Compound & Symmetry & System & Theory & Remark & Result \\
\hline
Bi₈AuAg & C222, orthorhombic & - & r2SCAN & doubtful & density of states within about 0.2 eV of the Fermi level 0.365 states/eV per atom \\
ScBN₂ & C2/m, monoclinic & under uniaxial strain of +2% in the [100] direction, other dimensions fixed & PBEsol & - & density of states within about 0.2 eV of the Fermi level 0.148 states/eV per atom; energy relative to the unstrained cell 4.679 meV/atom; uniaxial stress, positive in tension 8.283 GPa \\
tetragonal Cr₂B & - & - & r2SCAN-L & - & density of states within about 0.2 eV of the Fermi level 0.832 states/eV per atom \\
BiTi₂As & R3̄m, rhombohedral & - & SCAN+rVV10 & - & density of states within about 0.2 eV of the Fermi level 0.616 states/eV per atom; mean Fermi velocity 2.762 10⁵ m/s \\
Al₄AgIrSc₂ & Amm2, orthorhombic & (010)-plane biaxial strain: -1.5% & TM & - & density of states within about 0.2 eV of the Fermi level 0.456 states/eV per atom \\
PdUSb & P6₃/mmc, hexagonal & - & HSE06 & doubtful: this method may have relaxed the cell to another structure than the given one & density of states within about 0.2 eV of the Fermi level 0.576 states/eV per atom \\
PtZr₃ & Cmcm, orthorhombic & - & HSE06 & - & density of states within about 0.2 eV of the Fermi level 0.797 states/eV per atom; shear modulus (Hill average) 36.15 GPa; Young's modulus (Hill average) 98.11 GPa; Poisson's ratio (Hill average) 0.357; longitudinal speed of sound in a polycrystal 4.220 km/s; transverse speed of sound in a polycrystal 1.989 km/s \\
AlAgSe₂ & I4/mcm, tetragonal & lattice fixed to that of NaAlSe₂ & PBEsol & - & density of states within about 0.2 eV of the Fermi level 0.048 states/eV per atom \\
La2CoAg & P21/m & -1.5% uniaxial strain along [010] & PBEsol & - & density of states within about 0.2 eV of the Fermi level 0.768 states/eV per atom \\
PtCo₅Mn₂ & P4mm, tetragonal & - & LDA & - & density of states within about 0.2 eV of the Fermi level 1.459 states/eV per atom; spin polarisation near the Fermi level -9.71 %; largest spin moment on one atom 2.999 μB \\
Al3Se2S & Immm & - & PBEsol & - & density of states within about 0.2 eV of the Fermi level 0.411 states/eV per atom \\
NiAuPt₂Sc₄ & R3̄m, rhombohedral & under 8 GPa pressure & r2SCAN & - & density of states within about 0.2 eV of the Fermi level 0.573 states/eV per atom \\